At the r2SCAN+rVV10 level, t-Hf0.5Zr0.5O2 (space group P42/nmc) co-doped with 12.5% La and 6.25% Ti on cation sites plus 3.12% compensating V_O per O site (fully relaxed, single Hf13Zr13La4Ti2O62 SQS) (remark: the tetragonal cell is distorted, and is tetragonal only on average) shows an average Bader charge of La of 2.15 e, an average Bader charge of Hf of 2.72 e, an average Bader charge of Zr of 2.69 e, an average Bader charge of Ti of 2.32 e and an average Bader charge of O of -1.35 e.
According to r2SCAN+rVV10, La–Ce co-doped polar o-phase HfO2 (Pca2_1) with La on 6.25% and Ce on 3.12% of cation sites, compensated by vacancies on 1.56% of O sites (fully relaxed, single Hf29La2CeO63 SQS) has an average Bader charge of La of 2.13 e, an average Bader charge of Hf of 2.73 e, an average Bader charge of Ce of 2.42 e and an average Bader charge of O of -1.36 e.
According to r2SCAN+rVV10, La–Y co-doped polar o-phase ZrO2 (Pca2_1) with La on 3.12% and Y on 3.12% of cation sites, compensated by vacancies on 1.56% of O sites (fully relaxed, single Zr30LaYO63 SQS) has an average Bader charge of La of 2.12 e, an average Bader charge of Zr of 2.69 e, an average Bader charge of Y of 2.25 e and an average Bader charge of O of -1.35 e.
According to r2SCAN+rVV10, La-doped m-ZrO2 (P21/c), 12.5 cat% La, with 3.12% compensating O vacancies (fully relaxed, single Zr28La4O62 SQS) has an average Bader charge of La of 2.15 e, an average Bader charge of Zr of 2.67 e and an average Bader charge of O of -1.34 e.
According to r2SCAN+rVV10, lanthanum- and aluminum-doped HfO2 in the nonpolar Pbcn o-phase (3.12% and 3.12% of cation sites, respectively) with a compensating oxygen deficiency of 1.56% of the O sites (fully relaxed, single Hf30LaAlO63 SQS) has an average Bader charge of La of 2.13 e, an average Bader charge of Hf of 2.73 e, an average Bader charge of Al of 2.60 e and an average Bader charge of O of -1.38 e.
At the r2SCAN+rVV10 level, La/Mo-codoped HfO2 in the antipolar Pbca phase, 6.25 cation% La and 3.12 cation% Mo (fully relaxed, single Hf29La2MoO64 SQS) shows an average Bader charge of La of 2.15 e, an average Bader charge of Hf of 2.73 e, an average Bader charge of Mo of 2.85 e and an average Bader charge of O of -1.35 e.
At the r2SCAN+rVV10 level, La,F-codoped t-Hf0.5Zr0.5O2 (P42/nmc) with 12.5% La on the cation sublattice and 6.25% F on the anion sublattice (fully relaxed, single Hf14Zr14La4O60F4 SQS) (remark: the tetragonal cell is distorted, and is tetragonal only on average) shows an average Bader charge of La of 2.16 e, an average Bader charge of Hf of 2.73 e, an average Bader charge of Zr of 2.70 e, an average Bader charge of O of -1.36 e and an average Bader charge of F of -0.81 e.
According to r2SCAN+rVV10, cation-codoped polar orthorhombic HfO2 containing La (12.5% of cation sites) and Ta (12.5% of cation sites) (fully relaxed, single Hf24La4Ta4O64 SQS) (remark: the polar phase is strongly distorted) has an average Bader charge of La of 2.15 e, an average Bader charge of Hf of 2.73 e, an average Bader charge of Ta of 3.01 e and an average Bader charge of O of -1.35 e.
According to r2SCAN+rVV10, P21/c ZrO2 with 12.5% La on the cation sublattice, 3.12% compensating vacancies on the O sublattice and sequential dopant filling of adjacent (010) cation planes (indexed in the polar cell) (σ = 0, Zr28La4O62 supercell) has an average Bader charge of La of 2.13 e, an average Bader charge of Zr of 2.67 e and an average Bader charge of O of -1.34 e.
According to r2SCAN+rVV10, La-doped m-Hf0.5Zr0.5O2 (P21/c), 6.25 cat% La, with 1.56% compensating O vacancies (Hf15Zr15La2O63 SQS supercell, one configuration, matched to the polar phase's (001) plane at -2% biaxial strain, own lowest-energy orientation) has an average Bader charge of La of 2.13 e, an average Bader charge of Hf of 2.71 e, an average Bader charge of Zr of 2.67 e and an average Bader charge of O of -1.35 e.
According to r2SCAN+rVV10, La:Hf0.5Zr0.5O2, monoclinic P21/c, with La on 6.25% of cation sites, compensating V_O on 1.56% and uncompensated V_O on 1.56% of O sites (fully relaxed, single Hf15Zr15La2O62 SQS) has an average Bader charge of La of 2.04 e, an average Bader charge of Hf of 2.69 e, an average Bader charge of Zr of 2.64 e and an average Bader charge of O of -1.35 e.
According to r2SCAN+rVV10, tetragonal (P42/nmc) Hf0.5Zr0.5O2 with La on 6.25% of the cation sites, Al on 6.25% of the cation sites and compensating vacancies on 3.12% of the O sites (stress-free, one quasi-random Hf14Zr14La2Al2O62 cell) (remark: the tetragonal cell is distorted, and is tetragonal only on average) has an average Bader charge of La of 2.17 e, an average Bader charge of Hf of 2.72 e, an average Bader charge of Zr of 2.69 e, an average Bader charge of Al of 2.57 e and an average Bader charge of O of -1.37 e.
According to r2SCAN+rVV10, non-polar orthorhombic (Pbcn) HfO2 with La on 6.25% of the cation sites, Al on 6.25% of the cation sites and compensating vacancies on 3.12% of the O sites (stress-free, one quasi-random Hf28La2Al2O62 cell) has an average Bader charge of La of 2.16 e, an average Bader charge of Hf of 2.73 e, an average Bader charge of Al of 2.59 e and an average Bader charge of O of -1.38 e.
At the r2SCAN+rVV10 level, monoclinic La:ZrO2 (space group P21/c) with 6.25% La on the cation sublattice, 1.56% compensating vacancies on the O sublattice and sequential dopant filling of adjacent cation layers perpendicular to the polar phase's c axis (σ = 0, Zr30La2O63 supercell) shows an average Bader charge of La of 2.10 e, an average Bader charge of Zr of 2.68 e and an average Bader charge of O of -1.34 e.
According to r2SCAN+rVV10, La–Ce co-doped polar o-phase ZrO2 (Pca2_1) with La on 6.25% and Ce on 3.12% of cation sites, compensated by vacancies on 1.56% of O sites (fully relaxed, single Zr29La2CeO63 SQS) has an average Bader charge of La of 2.14 e, an average Bader charge of Zr of 2.68 e, an average Bader charge of Ce of 2.42 e and an average Bader charge of O of -1.34 e.
At the r2SCAN+rVV10 level, monoclinic (P21/c) HfO2 with La on 12.5% of the cation sites and compensating vacancies on 3.12% of the O sites, with the dopants clustered on neighbouring sites (σ = 0, Hf28La4O62 supercell) shows an average Bader charge of La of 2.14 e, an average Bader charge of Hf of 2.71 e and an average Bader charge of O of -1.36 e.
According to r2SCAN+rVV10, t-ZrO2 (space group P42/nmc) co-doped with 6.25% La and 6.25% Gd on cation sites plus 3.12% compensating V_O per O site (fully relaxed, single Zr28La2Gd2O62 SQS) has an average Bader charge of La of 2.15 e, an average Bader charge of Zr of 2.69 e, an average Bader charge of Gd of 2.22 e and an average Bader charge of O of -1.36 e.
At the r2SCAN+rVV10 level, cation-codoped polar orthorhombic ZrO2 containing La (3.12% of cation sites) and Ta (3.12% of cation sites) (fully relaxed, single Zr30LaTaO64 SQS) shows an average Bader charge of La of 2.15 e, an average Bader charge of Zr of 2.69 e, an average Bader charge of Ta of 3.03 e and an average Bader charge of O of -1.34 e.
According to r2SCAN+rVV10, monoclinic P21/c Hf0.5Zr0.5O2 co-doped with La (6.25%) and Ta (6.25%) on the cation sublattice (Hf14Zr14La2Ta2O64 SQS supercell, one configuration, matched to the polar phase's (001) plane at -2% biaxial strain, own lowest-energy orientation) has an average Bader charge of La of 2.13 e, an average Bader charge of Hf of 2.71 e, an average Bader charge of Zr of 2.68 e, an average Bader charge of Ta of 3.03 e and an average Bader charge of O of -1.34 e.
According to r2SCAN+rVV10, monoclinic (P21/c) Hf0.5Zr0.5O2 with La on 3.12% of the cation sites and Ta on 3.12% of the cation sites (stress-free, one quasi-random Hf15Zr15LaTaO64 cell) has an average Bader charge of La of 2.14 e, an average Bader charge of Hf of 2.72 e, an average Bader charge of Zr of 2.68 e, an average Bader charge of Ta of 3.04 e and an average Bader charge of O of -1.35 e.
According to r2SCAN+rVV10, P42/nmc tetragonal Hf0.75Zr0.25O2, La on 6.25% of cation sites, compensating O vacancies on 1.56% of O sites (fully relaxed, single Hf23Zr7La2O63 SQS) (remark: the tetragonal cell is distorted, and is tetragonal only on average; the atoms moved further after the cell was relaxed, which leaves some stress) has an average Bader charge of La of 2.15 e, an average Bader charge of Hf of 2.73 e, an average Bader charge of Zr of 2.70 e and an average Bader charge of O of -1.36 e.
According to r2SCAN+rVV10, m-HfO2 (space group P21/c) with substitutional La at 6.25% and Sc at 6.25% of cation sites plus charge-compensating vacancies at 3.12% of O sites (fully relaxed, single Hf28La2Sc2O62 SQS) has an average Bader charge of La of 2.15 e, an average Bader charge of Hf of 2.71 e, an average Bader charge of Sc of 2.11 e and an average Bader charge of O of -1.36 e.
At the r2SCAN+rVV10 level, antipolar orthorhombic (Pbca) HfO2 with La on 3.12% of the cation sites and Ta on 3.12% of the cation sites (stress-free, one quasi-random Hf30LaTaO64 cell) shows an average Bader charge of La of 2.15 e, an average Bader charge of Hf of 2.73 e, an average Bader charge of Ta of 3.04 e and an average Bader charge of O of -1.36 e.
According to r2SCAN+rVV10, m-ZrO2 (space group P21/c) with substitutional La at 12.5% and Ge at 6.25% of cation sites plus charge-compensating vacancies at 3.12% of O sites (fully relaxed, single Zr26La4Ge2O62 SQS) has an average Bader charge of La of 2.15 e, an average Bader charge of Zr of 2.67 e, an average Bader charge of Ge of 2.50 e and an average Bader charge of O of -1.34 e.
At the r2SCAN+rVV10 level, tetragonal (P42/nmc) ZrO2 with La on 12.5% of the cation sites and F on 6.25% of the anion sites (stress-free, one quasi-random Zr28La4O60F4 cell) (remark: the tetragonal cell is distorted, and is tetragonal only on average) shows an average Bader charge of La of 2.16 e, an average Bader charge of Zr of 2.69 e, an average Bader charge of F of -0.81 e and an average Bader charge of O of -1.35 e.
At the r2SCAN+rVV10 level, La–Al co-doped polar o-phase Hf0.5Zr0.5O2 (Pca2_1) with La on 3.12% and Al on 3.12% of cation sites, compensated by vacancies on 1.56% of O sites (fully relaxed, single Hf15Zr15LaAlO63 SQS) shows an average Bader charge of La of 2.12 e, an average Bader charge of Hf of 2.72 e, an average Bader charge of Zr of 2.69 e, an average Bader charge of Al of 2.59 e and an average Bader charge of O of -1.36 e.
According to r2SCAN+rVV10, monoclinic P21/c HfO2 co-doped with La (3.12%) and Nb (3.12%) on the cation sublattice (fully relaxed, single Hf30LaNbO64 SQS) has an average Bader charge of La of 2.14 e, an average Bader charge of Hf of 2.72 e, an average Bader charge of Nb of 2.88 e and an average Bader charge of O of -1.35 e.
At the r2SCAN+rVV10 level, P42/nmc tetragonal HfO2, La on 6.25% of cation sites, compensating O vacancies on 1.56% of O sites (Hf30La2O63 SQS supercell, one configuration, matched to the polar phase's (111) plane at -2% biaxial strain, own lowest-energy orientation) (remark: the tetragonal cell is distorted, and is tetragonal only on average) shows an average Bader charge of La of 2.15 e, an average Bader charge of Hf of 2.73 e and an average Bader charge of O of -1.37 e.
At the r2SCAN+rVV10 level, cation-codoped polar orthorhombic HfO2 containing La (12.5% of cation sites) and Mo (6.25% of cation sites) (fully relaxed, single Hf26La4Mo2O64 SQS) shows an average Bader charge of La of 2.15 e, an average Bader charge of Hf of 2.72 e, an average Bader charge of Mo of 2.83 e and an average Bader charge of O of -1.33 e.
According to r2SCAN+rVV10, ZrO2 in the tetragonal P42/nmc phase with 6.25% lanthanum and 3.12% tungsten substitution on the cation sublattice (fully relaxed, single Zr29La2WO64 SQS) has an average Bader charge of La of 2.16 e, an average Bader charge of Zr of 2.69 e, an average Bader charge of W of 3.10 e and an average Bader charge of O of -1.34 e.
According to r2SCAN+rVV10, t-ZrO2 (space group P42/nmc) co-doped with 3.12% La and 3.12% Gd on cation sites plus 1.56% compensating V_O per O site (fully relaxed, single Zr30LaGdO63 SQS) has an average Bader charge of La of 2.14 e, an average Bader charge of Zr of 2.69 e, an average Bader charge of Gd of 2.23 e and an average Bader charge of O of -1.35 e.
At the r2SCAN+rVV10 level, polar orthorhombic (Pca21) HfO2 with La on 12.5% of the cation sites, Ti on 6.25% of the cation sites and compensating vacancies on 3.12% of the O sites (stress-free, one quasi-random Hf26La4Ti2O62 cell) (remark: the polar phase is strongly distorted) shows an average Bader charge of La of 2.15 e, an average Bader charge of Hf of 2.72 e, an average Bader charge of Ti of 2.33 e and an average Bader charge of O of -1.35 e.